{"compound": "Rb2AgAuSe2", "space_group": "P2/m", "method": "r²SCAN", "density ρ [g/cm3]": 5.43, "cohesive energy E_c [eV per atom]": 2.97}
{"compound": "BaAg2Cd(PO4)2", "space_group": "C2/m", "system": "no spin", "method": "r²SCAN", "density ρ [g/cm3]": 5.74, "cohesive energy E_c [eV per atom]": 4.78}
{"compound": "SrFe(SO₄)₂", "space_group": "P-1", "method": "r²SCAN+U", "density ρ [g/cm3]": 3.64, "energy relative to the most stable decomposition products [meV atom⁻¹]": 28}
{"compound": "MoOsIr", "space_group": "P2₁/m", "method": "r²SCAN", "density ρ [g/cm3]": 18.28, "energy relative to the most stable decomposition products [meV atom⁻¹]": -14, "cohesive energy E_c [eV per atom]": 7.20, "D(E_F) [per eV per atom]": 0.62}
{"compound": "La₂MoO₆", "space_group": "I-42m", "method": "GGA-PBE", "density ρ [g/cm3]": 5.15, "energy relative to the most stable decomposition products [meV atom⁻¹]": 55, "cohesive energy E_c [eV per atom]": 6.61}
{"compound": "Cu2SnTe3", "space_group": "Imm2", "method": "r²SCAN+rVV10", "density ρ [g/cm3]": 6.16, "cohesive energy E_c [eV per atom]": 3.36, "D(E_F) [per eV per atom]": 0.067, "measured": "Cu2SnTe3 (phase not stated): density 6.23 g/cm³ (directly measured, not X-ray)"}
{"compound": "AgTe₂I", "space_group": "P2₁/c", "method": "r²SCAN+D3", "density ρ [g/cm3]": 6.03, "energy relative to the most stable decomposition products [meV atom⁻¹]": -6}
{"compound": "LuTl₃", "space_group": "Pm-3m", "method": "r²SCAN", "density ρ [g/cm3]": 12.67, "energy relative to the most stable decomposition products [meV atom⁻¹]": 11, "cohesive energy E_c [eV per atom]": 2.81, "D(E_F) [per eV per atom]": 0.48}
{"compound": "Be₅In₂S₈", "space_group": "P2/m", "method": "r²SCAN", "density ρ [g/cm3]": 3.28, "cohesive energy E_c [eV per atom]": 4.16}
{"compound": "BaZnGe", "space_group": "P63/mmc", "method": "r²SCAN", "density ρ [g/cm3]": 5.52, "energy relative to the most stable decomposition products [meV atom⁻¹]": -51, "cohesive energy E_c [eV per atom]": 3.06, "D(E_F) [per eV per atom]": 0.17}
{"compound": "Zr2Tl3C", "space_group": "P63/mmc", "system": "no spin", "method": "r²SCAN", "density ρ [g/cm3]": 10.00, "cohesive energy E_c [eV per atom]": 4.58, "D(E_F) [per eV per atom]": 0.64}
{"compound": "BaNiFeF₇", "space_group": "Imma", "method": "GGA-PBE", "density ρ [g/cm3]": 3.93, "cohesive energy E_c [eV per atom]": 4.53}
{"compound": "Li₂CoTcO₄", "space_group": "P-1", "method": "r²SCAN+U", "density ρ [g/cm3]": 5.26, "energy relative to the most stable decomposition products [meV atom⁻¹]": 20}
{"compound": "K₂PtTe", "space_group": "Cmcm", "method": "r²SCAN+rVV10", "density ρ [g/cm3]": 5.61, "energy relative to the most stable decomposition products [meV atom⁻¹]": 170, "cohesive energy E_c [eV per atom]": 3.35}
{"compound": "sodium nickel dioxide", "space_group": "P2/c", "method": "r²SCAN+U", "density ρ [g/cm3]": 4.81, "energy relative to the most stable decomposition products [meV atom⁻¹]": 13, "measured": "NaNiO2 (monoclinic low-temperature form, C2/m): density 4.72 g/cm³"}
{"compound": "ZrBe₂", "space_group": "P6/mmm", "method": "r²SCAN", "density ρ [g/cm3]": 4.43, "energy relative to the most stable decomposition products [meV atom⁻¹]": 23, "cohesive energy E_c [eV per atom]": 4.62, "D(E_F) [per eV per atom]": 0.56, "measured": "density 4.429 g/cm³ (X-ray density)"}